Simulation summary

[r2SCAN+rVV10] Si6O9N2 in R-3c: calculated band-gap energy = 5.69 eV
[HSE] mercury zinc oxide HgZn3O4 in Pmn21: calculated band-gap energy = 1.23 eV
[HSE] silver zinc iodide in I-4: calculated band-gap energy = 3.16 eV
[DD-r2SCANH with spin-orbit coupling] GeSi3 in Pna21: calculated band-gap energy = 0.90 eV
[r2SCAN+U+rVV10] manganous chloride in Fd-3m: calculated band-gap energy = 3.75 eV
[G0W0 with spin-orbit coupling] CdI2-type germanium disulphide: calculated band-gap energy = 1.51 eV; vs experiment: GeS2 (amorphous, glass): optical gap = 3.2 eV (approximate)
[r²SCAN] rubidium lithium mercury fluoride Rb2LiHgF6 in Fm-3m: calculated band-gap energy = 0.00 eV
[r2SCAN+rVV10] Bi6GeTe9I2 in P-3m1 (remark: without spin-orbit coupling): calculated band-gap energy = 0.81 eV
[r2SCAN+rVV10] potassium strontium copper antimonide KSrCu2Sb2 in P-3m1: calculated band-gap energy = 0.00 eV
[G0W0 with spin-orbit coupling] sodium cadmium phosphide Na4CdP2 in R-3m: calculated band-gap energy = 1.94 eV
[HSE] zinc hafnium tantalum nitride ZnHfTaN3 in R3m: calculated band-gap energy = 0.73 eV
[GGA-PBEsol] Ta3V3C in Fd-3m: calculated band-gap energy = 0.00 eV
[r2SCAN+rVV10] ruthenium aluminum germanide Ru2AlGe2 in P-4c2: calculated band-gap energy = 0.00 eV
[HSE] Na3WSb3Te2O18 in P3: calculated band-gap energy = 3.25 eV
[r²SCAN] B27 titanium monosilicide: calculated band-gap energy = 0.00 eV; vs experiment: band gap = 0 eV (metallic, no gap)
[HSE] beryllium aluminum tin oxide BeAl2SnO6 in Pnma: calculated band-gap energy = 5.50 eV